Calculations on Ba2RuH6 [Fm-3m] with DFT (PBEsol) yield a bulk modulus of 45 GPa.
Calculations on PbZn2SeTe2 [Cm] with DFT (PBEsol) yield a hole mass (harmonic mean over directions) of 0.364 m_e.
Calculations on tetragonal NbVPt2 [#123] with DFT (PBEsol) yield an elastic constant C13 of 176.5 GPa, an elastic constant C33 of 447.1 GPa, an elastic constant C44 of 169.8 GPa, a Poisson's ratio (Hill average) of 0.271, a longitudinal speed of sound in a polycrystal of 5.492 km/s and a transverse speed of sound in a polycrystal of 3.076 km/s.
Calculations on wolframite-type NiMoO4 [P2/c] (+2% biaxial strain in the (010) plane) with DFT (PBEsol) (remark: not the ground state) yield a magnetic moment of 0.33 μB/atom.
With PET-OMat-S+D3(BJ) (machine-learned potential), we obtain for rhombohedral Ba2LaRuO6 [#148] (uniaxial [0001] strain of -1%) (remark: not the ground state) a lowest optical phonon at the zone centre (negative if imaginary) of 57.85 cm⁻¹.
Calculations on trigonal Sn2SiS2Se4 [#156] with r2SCAN+rVV10 yield a formation energy of -0.43 eV/atom.
Calculations on orthorhombic Sc2AlP [#63] with HISS yield a volume of 19.8 Å³/atom.
Calculations on tetragonal Tl2HgSiSe4 [#121] with DFT (PBEsol) (remark: without LO-TO splitting) yield a highest zone-center phonon of 385 cm-1.
Calculations on cubic PtInSn [#216] with DFT (PBEsol) yield a volume of 21.9 Å³/atom.
Calculations on tetragonal cupric oxide (CuO) [#131] (uniaxial [100] strain of -0.8%) with DFT (r2SCAN) yield a density of states within about 0.2 eV of the Fermi level of 0.557 states/eV per atom, a mean Fermi velocity of 2.939 10⁵ m/s, an energy relative to the unstrained cell of 0.380 meV/atom and a uniaxial stress, positive in tension of -1.370 GPa.
Calculations on tetragonal ordered Ba0.5Sr0.5SnN2 [#82] (uniaxial [110] strain of +1%) with hybrid DFT (HSE06) yield a calculated band gap of 2.26 eV.
With DFT (r2SCAN), we obtain for Zn5S2Se2Te [R3m] a lowest optical phonon at the zone centre (negative if imaginary) of 36.30 cm⁻¹, a mean lattice thermal conductivity at 300 K of 9.465 W/(m K), a lattice thermal conductivity across the c axis at 300 K of 10.87 W/(m K) and a mean lattice thermal conductivity at 300 K with a single isotope of each element of 9.844 W/(m K).